First-principles data

The F–W complex (F_O–W_Hf) in HfZrO₄ (HZO) (Pc, #7) (polar orthorhombic phase, Hf and Zr in alternate (001) planes, charge 0, spin 3/2, on the O site with 2 Hf and 1 Zr at a mean 2.11 Å, about C1 symmetry, nucleus: Zr with 7 O at 2.04 to 2.25 Å, 3.35 Å from the atom with the most spin) was studied in PBEsol on HSE06 geometries, where its integrated spin magnetization in the atom's Voronoi volume equals 0.017 electrons.

The La–H complex (La_Zr–Hᵢ) in baddeleyite (zirconium dioxide) (charge +1, spin 1/2, about C1 symmetry, nucleus: La with 7 O at 2.29 to 2.45 Å and 1 H at 2.86 Å, part of the defect, 2.35 Å from the atom with the most spin) was studied in HSE06 (remark: a lower, rearranged state exists), where its integrated spin magnetization in the atom's Voronoi volume equals 0.024 electrons, its l = 0 projected spin population in the atom's PAW sphere equals 0.003 electrons, its integrated p spin density inside the atomic PAW sphere equals 0.015 electrons, its integrated d spin density inside the atomic PAW sphere equals 0.004 electrons and its f-orbital spin population in the atom's PAW sphere equals 0.003 electrons.

Within r2SCAN on HSE06 geometries, the Al–F complex (Al_Si–Fᵢ) in 4H-silicon carbide (4H polytype, charge -1, spin 1/2, on the hexagonal site of Si, about C1 symmetry, nucleus: Si with 4 C at 1.83 to 1.89 Å, 1.83 Å from the atom with the most spin, mean of 2 alike) (remark: this charge is never the stable one) is found to have an integrated spin magnetization in the atom's Voronoi volume of 0.008 electrons.

The Zr–vacancy complex (Zr_Hf–Va_O) in monoclinic hafnia (charge -1, spin 1/2, on the O site with 4 Hf at a mean 2.20 Å, about C1 symmetry, nucleus: Hf with 7 O at 2.04 to 2.25 Å, 5.74 Å from the atom with the most spin) was studied in HSE06, where its integrated spin magnetization in the atom's Voronoi volume equals 0.007 electrons and its integrated d spin density inside the atomic PAW sphere equals 0.006 electrons.